First-principles data

crystal	symmetry	case	functional	remark	result	observed
EuAl4	#139	-	DFT-PBE	-	formation enthalpy -0.30 eV/atom	-
orthorhombic CoTe2(010) slab	-	6.3 Å thick	DFT-PBE	-	mean NN distance 2.558 Å; slab thickness between the outermost nuclei 5.063 Å; shortest interatomic distance d_min 2.548 Å	-
Mg2Zn3CdO6	#8	-	DFT (LDA)	-	density 5.183 g/cm3; mean NN distance 1.965 Å; lattice parameter a 17.11 Å; lattice constant b 3.259 Å; unit-cell edge length c 5.207 Å; β (conventional cell) 90.20 °	-
In3La3TlGa2	P3	Pb substituting for Ga (next to 3 In and 6 La), 1 in 6	PET-OMat-S (machine-learned potential)	-	energy of substitution 0.17 eV	-
CuO	-	film with its surfaces parallel to the (101) planes, ≈8 Å thick, O → Se substitution at the outermost O sites	PBE+U	-	D(E) averaged from about 0.2 eV below to about 0.2 eV above E_F 0.316 states/eV per atom; spin polarization P close to the Fermi level 10.80 %; largest single-site spin moment (m_max) 0.558 μB	-
PdAsSe(110) slab	#198	12.9 Å thick	DFT (r2SCAN)	-	work function φ 5.17 eV	-
brookite TiO2	Pbca	(010) surface, 9.3 Å film	DFT (r2SCAN)	doubtful: it includes the strain energy of another functional's geometry	surface energy 1.11 J m-2	TiO2 (brookite, Pbca): mean surface energy 1 J/m² (calorimetry)
ordered Zr0.5Ti0.5O2	#119	neutral Ti on the Zr site (TiZr), supercell size: 30 atoms	DFT-PBE	-	mean radial displacement of the defect's first coordination shell (positive outward) -0.101 Å; maximum change in position of a host atom 0.112 Å	-
AgSiF6	#2	two-dimensional crystal, 2 layers thick	PBE+D3(BJ)	-	mean NN distance 1.760 Å; thickness excluding van der Waals radii 6.838 Å; avg. interlayer spacing 4.030 Å	-
AlGaO3	#161	-	PET-OMAD-S (machine-learned potential)	-	average volume per atom 9.1 Å^3/atom	-
PdTaNbS6	#8	two-dimensional crystal, 1L	PBE+D3(BJ)	-	D(E) averaged from about 0.2 eV below to about 0.2 eV above E_F 0.164 states/eV per atom	-
W2V2S7Se	Pm	Sb substituting for V (next to 6 S), 1 in 4	DFT (r2SCAN)	-	D(E) averaged from about 0.4 eV below to about 0.4 eV above E_F 0.373 states/eV per atom	-
ordered ZnS0.2Se0.6Te0.2	#44	-	SevenNet-l3i5 (machine-learned potential)	-	softest optical mode frequency at q = 0 (negative if unstable) 41.68 cm^-1	-
In2GaAlAs3N	#6	-	DFT (LDA)	-	formation enthalpy -0.30 eV/atom	-
ordered Sc0.75Al0.25N(11-20) slab	#166	6.2 Å thick	rev-vdW-DF2	-	ionisation energy 3.94 eV	-
WRuO4	Cmmm	(010) surface, 6.8 Å film	DFT-PBEsol	-	surface energy 1.24 J m-2	-
epsilon-HfH2	#139	neutral missing Hf atom (VHf), supercell size: 48 atoms	DFT (r2SCAN)	-	D(E) averaged from about 0.4 eV below to about 0.4 eV above E_F 0.193 states/eV per atom	-
wurtzite CuCl	P63mc	(11-20) surface, 7.5 Å film	rVV10	-	EA 4.09 eV	-
ordered Ga0.2Al0.8As(100) slab	#82	9.0 Å thick	hybrid DFT (HSE06)	-	calculated lowest direct band-gap energy E_dir 1.080 eV	-
YScFe4	#216	neutral missing Y atom (VY), 24-atom cell, chemical potentials of the pure elements	DFT-PBEsol	-	E_form 3.09 eV	-
Fe6CoPtPd2Ni2	Cm	-	EAM (force field)	-	Voigt–Reuss–Hill shear modulus 46.84 GPa; Young's modulus (Voigt–Reuss–Hill average) 127.2 GPa; maximum zone-centre vibrational frequency of the computational cell 269.0 cm^-1; enthalpy of mixing ΔH_mix from the Amm2 end members Fe3PtPdNi and Fe3CoPdNi 3.336 meV/atom; Voigt-Reuss-Hill Poisson ratio ν_VRH 0.358; longitudinal sound speed in the polycrystalline material 4.513 km s⁻¹	-
TiWC2(11-20) slab	#166	6.0 Å thick	r2SCAN+rVV10	doubtful: it includes the strain energy of another functional's geometry	surface energy 3.55 J m-2	-
MgCdZnO3	#156	-	DFT-PBE	-	average electron effective mass 0.19 m_e	-
TiSe(100) slab	#62	9.6 Å thick	DFT-PBEsol	-	work function φ 4.72 eV	-